DFT results

MoS3, two-dimensional crystal, +1.5% uniaxial strain along the shortest lattice vector, other dimensions fixed / hybrid DFT (HSE06) (remark: doubtful: the cells may differ in a second way, such as a distortion that only some of them made, so their differences needn't come from the stated change) / theoretical electronic band gap 1.94 eV
Mg2AsCl (R3m), (0001) plane strained biaxially by +3% / hybrid DFT (HSE06) / theoretical electronic band gap 0.68 eV
SnO2 (P3_221) / PBE+D3(BJ) / theoretical electronic band gap 1.87 eV; vs measured: SnO2 (tetragonal, P42/mnm): band gap 3.54 eV (300 K)
NbWSe3Te (P3m1), uniaxial strain ε = +2% along [1-100] / r2SCAN+D3(BJ) / theoretical electronic band gap 0.00 eV
In8P3As5 (Pm), Pm order with 54% unlike pairs / hybrid DFT (HSE06) / theoretical electronic band gap 0.74 eV
Cd3HgZnS5 (Cm) / DFT-PBE / theoretical electronic band gap 0.85 eV
RuRh (R-3m), (11-20) plane strained biaxially by -2.25% / DFT-PBE / theoretical electronic band gap 0.00 eV
Pd2Cd (P6_3/mmc) / DFT-PBE / theoretical electronic band gap 0.00 eV
tetragonal PbTiO3 (P4mm), uniaxial strain ε = +3% along [100] / GW (G0W0 from PBEsol) / theoretical electronic band gap 3.81 eV
Ge2MoCrS6, two-dimensional crystal / DFT-PBE (remark: not the ground state) / theoretical electronic band gap 0.00 eV
CsCl-type CoSi (Pm-3m) / DFT-PBE / theoretical electronic band gap 0.00 eV
HfZrTi2O8 (C2/m), uniaxial strain ε = -2.25% along [001] / DFT-PBE / theoretical electronic band gap 2.16 eV
HfAl (P-6m2), uniaxial strain ε = -2% along [1-100] / DFT-PBE / theoretical electronic band gap 0.00 eV
Ga2AlAs2Sb (Imm2) / optB86b-vdW / theoretical electronic band gap 0.38 eV
brookite (TiO2), uniaxial ε_[010] = -1.5%, ε⊥ = 0 / PBE+U / theoretical electronic band gap 2.65 eV; vs measured: unstrained TiO2 (brookite, Pbca): band gap 3.2 eV (direct)
NbNiSi (F-43m), -1.5% biaxial strain in the (111) plane / DFT (LDA) / theoretical electronic band gap 0.00 eV
NaNbO3 (Pm-3m) / HSEsol / theoretical electronic band gap 2.82 eV; vs measured: optical gap 3.29 eV (cubic, powder, polymerised gel synthesis, UV-visible absorption)
MgSb2TiS6 (R3) / DFT (r2SCAN) / theoretical electronic band gap 0.87 eV
BaZrTe6 (Amm2), +3% biaxial strain in the (001) plane, other dimensions held / PBE+D3(BJ) / theoretical electronic band gap 0.00 eV
CdPbS2 (P4/mmm), at 2 GPa / DFT (r2SCAN) / theoretical electronic band gap 0.00 eV
CdZnMo2O8 (P2), (100) plane strained biaxially by -0.8% / WC / theoretical electronic band gap 2.06 eV
ordered Sc0.5Al0.5N (P4/mmm), (110) plane strained biaxially by -0.8% / GW (G0W0 from PBEsol) / theoretical electronic band gap 1.76 eV
Mg2Ni (C2/m), under an applied pressure of 20 GPa / DFT-PBEsol / theoretical electronic band gap 0.00 eV
GeC (P3m1), (0001) biaxial strain, ε∥ = -4.5%, ε⊥ = 0 / PBEsol+D3 / theoretical electronic band gap 1.61 eV